{"compound": "SrPb", "space_group": "Cmcm", "system": "(010) surface, 18.6 Å film", "method": "PW91", "remark": "doubtful: it includes the strain energy of another functional's geometry", "surface energy σ [J/m2]": 0.31}
{"compound": "L10 FePd(110) surface", "system": "thickness t = 9.4 Å", "method": "RPBE", "remark": "doubtful: it includes the strain energy of another functional's geometry", "surface energy σ [J/m2]": 1.56}
{"compound": "ZrN(10-10) surface", "space_group": "P6₃/mmc, no. 194", "system": "thickness t = 8.2 Å", "method": "r2SCAN meta-GGA", "remark": "doubtful: it includes the strain energy of another functional's geometry", "surface energy σ [J/m2]": 1.70}
{"compound": "cubic CdS(110) surface", "space_group": "F-43m, no. 216", "system": "thickness t = 14.6 Å", "method": "PET-OMat-S+D3(BJ) (machine-learned potential)", "surface energy σ [J/m2]": 0.56}
{"compound": "Sn₂GePb(11-20) surface", "space_group": "P3m1, no. 156", "system": "thickness t = 9.2 Å", "method": "GGA-PBE", "surface energy σ [J/m2]": 0.30}
{"compound": "CsAgF3", "space_group": "I4/mcm", "system": "(100) surface, 9.5 Å film", "method": "PET-MAD-S 1.6 (machine-learned potential)", "remark": "doubtful", "surface energy σ [J/m2]": 0.38}
{"compound": "KFeCl₃(001) surface", "space_group": "Pnma, no. 62", "system": "thickness t = 7.1 Å", "method": "GGA-PBEsol", "surface energy σ [J/m2]": 0.25}
{"compound": "Th2CeO6", "space_group": "Immm", "system": "(001) surface, 11.7 Å film", "method": "r2SCAN meta-GGA", "surface energy σ [J/m2]": 1.37}
{"compound": "ordered Zr₀.₅Hf₀.₅N(110) surface", "space_group": "P4/mmm, no. 123", "system": "thickness t = 11.3 Å", "method": "DFT-LDA", "remark": "doubtful: it includes the strain energy of another functional's geometry", "surface energy σ [J/m2]": 1.95}
{"compound": "ferrite (Fe)", "system": "(001) face, thickness t = 14.2 Å", "method": "EAM (force field)", "surface energy σ [J/m2]": 1.79, "observed": "Fe (δ, Im-3m): mean surface energy = 1.91 J/m² (at melting point, in argon, zero creep)"}
{"compound": "MgZnO2", "space_group": "Cm", "system": "(010) surface, 8.1 Å film", "method": "rigid-ion Morse (force field)", "surface energy σ [J/m2]": 1.27}
{"compound": "Co₂InSb(100) surface", "space_group": "P2₁, no. 4", "system": "thickness t = 14.8 Å", "method": "PET-OMat-S (machine-learned potential)", "surface energy σ [J/m2]": 0.95}